Simulation summary

We ran RPBE on rescaled rev-vdW-DF2 geometries on one iodine atom incorporated on the silicon sublattice in the outermost plane of the silicon-terminated (111) face of NiSi$_2$ (I relaxes off the site) (remark: the same calculation in rev-vdW-DF2 missed its lab check on pure metals) and found that its formation energy of substitutional I on the Si site relative to HI(g) − 1/2 H$_2$(g) and Si(s) is -0.01 eV and its solute segregation energy (zero at the corresponding site 4.6 Å deep, negative where this site is more stable) is -4.37 eV. We ran DFT (PBEsol) on the band of the antisymmetric deformation of NH3 bonded to Al (mixed with the scissor of NH2 bonded to Al; 7 modes per cell) on AlN(0001), with NH2 on three in four of the top Al atoms and NH3 on the rest (1.0 nm² cell) (remark: not checked against measurements; the slab has an unscreened polarization field) and found that its out-of-plane IR intensity per cell is 24 km/mol.